InGaTe₂ (P3m1) (+1.2% biaxial strain in the (0001) plane) was studied in HSE06+D3(BJ), where its V/N equals 32 Å3/atom.
Pt₂AuCu (P4/mmm) was studied in DFT-LDA, where its density of electronic states g(E) within roughly 0.2 eV on either side of the Fermi level equals 0.921 states/eV per atom and its mean Fermi velocity ⟨vF⟩ equals 4.181 10⁵ m/s.
Within PBE0, AlIn₃NP₃ (Cm) (+2.4% shear strain between [100] and [010]) is found to have a calculated E_gap of 1.1 eV.
Within mBEEF, In₃GaN₂As₂ (P3m1) is found to have a calculated E_gap of 0.0 eV.
Within r2SCAN+SOC, Ta₂NbN₃ (Cm) is found to have a V/N of 11 Å3/atom.
CrPdFe₂Ni₂ (Imm2) was studied in HSEsol (remark: not the ground state; doubtful: the cell and its end members may not have kept one structure), where its ΔH_mix relative to CrPdNi₄ (F-43m) and CrPdFe₄ (F-43m) equals -142.4 meV per atom.
W2Al2S5O3 (P1) was studied in PET-OMAD-S (machine-learned potential), where its shear sound speed (polycrystalline) equals 3.159 km s⁻¹ and its Debye temperature derived from elastic moduli equals 421.6 K.
Mg2ZnO3 (P-3m1) was studied in hybrid DFT (HSE06), where its calculated Eg^dir equals 5.054 eV.
Within DFT (PBEsol), Ga₂STe₂ (Cc) is found to have a direction-averaged hole mass mh (harmonic mean) of 0.347 mₑ, a Hill shear modulus of 18.06 GPa, an aggregate Young's modulus Y (VRH) of 44.10 GPa, a Hill-averaged Poisson ratio of 0.221, a vL (polycrystal) of 3.161 km s⁻¹ and a shear sound speed (polycrystalline) of 1.892 km s⁻¹.
Within PET-OMAD-S (machine-learned potential), CdZn₃Se₄ (R3m) (at 3 GPa) is found to have a V/N of 23 Å3/atom.
potassium germyl (KGeH₃) (P2₁/m) was studied in DFT (r2SCAN), where its mean high-frequency relative permittivity equals 3.514 and its mean long-wavelength refractive index equals 1.875.
Within DFT (r2SCAN), Na₃AlAsP (C2/m) is found to have an As–neighbour distance averaged over the 2 closest atoms of 2.512 Å and a P–neighbour distance averaged over the 2 closest atoms of 2.410 Å.
Within DFT (PBEsol), Zr₅TiO₆ (P-6) is found to have a bulk modulus B of 215 GPa.
Within HSE06+D3(BJ), orthorhombic copper germanate (remark: not the ground state) is found to have a softest optical mode frequency at q = 0 (negative if unstable) of 55.09 cm-1.
LuScB₂O₆ (R-3) (-1% uniaxial strain along [0001]) was studied in WC, where its calculated Eg^dir equals 4.429 eV.
Within DFT (PBEsol), Sr2Ru4Si2AsP (Amm2) is found to have a V/N of 18 Å3/atom.
Within hybrid DFT (HSE06), Ca₃PdAg₂ (P4/mmm) is found to have a V/N of 25 Å3/atom.
Within hybrid DFT (HSE06), HfNi2Si2 (I4/mmm) is found to have a ΔHf of -0.8 eV atom⁻¹.
CrB-type scandium monosilicide (-3% uniaxial strain along [010]) was studied in HISS (remark: without LO-TO splitting), where its top zone-centre optical mode equals 429 cm-1.
ScBiSb₂Se₂Te₄ (Pm) was studied in M06-SX, where its calculated E_gap equals 1.2 eV.
TaNb₃AsBi₃ (Pmm2) was studied in hybrid DFT (HSE06), where its V/N equals 21 Å3/atom.
SrAg₂GeSi (I4mm) was studied in DFT (PBEsol) (remark: without LO-TO splitting), where its top zone-centre optical mode equals 328 cm-1.
Within MACE-MPA-0 (machine-learned potential), Ta₂MoC₂Si (I4mm) is found to have a softest optical mode frequency at q = 0 (negative if unstable) of 80.67 cm-1.
CdZn₃O₄ (R3m) (-2.4% biaxial strain in the (11-20) plane, other dimensions held) was studied in hybrid DFT (HSE06) (remark: without LO-TO splitting), where its top zone-centre optical mode equals 628 cm-1.
Within HSE06+D3(BJ), Al₄S₄TeSe (Cm) (-1.5% biaxial strain in the (100) plane) is found to have a calculated E_gap of 1.2 eV.
Within TASK, ScAsSe₃ (P2₁/m) is found to have a calculated Eg^dir of 1.168 eV.
Within DFT (r2SCAN), HfAgInSn (Pmmm) is found to have an electrical resistivity at 300 K of 17 μΩ-cm.
Within hybrid DFT (HSE06), PdNiGe (P4/nmm) is found to have a V/N of 13 Å3/atom.
Ti₂SSeTe₂ (Pm) was studied in rVV10, where its density of electronic states g(E) within roughly 0.2 eV on either side of the Fermi level equals 0.416 states/eV per atom, its Hill shear modulus equals 19.18 GPa, its aggregate Young's modulus Y (VRH) equals 48.32 GPa and its Hill-averaged Poisson ratio equals 0.260.
TiV₂Ru (F-43m) was studied in DFT (r2SCAN), where its ΔHf equals -0.3 eV atom⁻¹.
Al₄PAs₂Sb (R3m) was studied in DFT (PBEsol), where its ΔHf equals -0.3 eV atom⁻¹.
Within DFT (r2SCAN), TaNiCo₄ (F-43m) is found to have a V/N of 12 Å3/atom.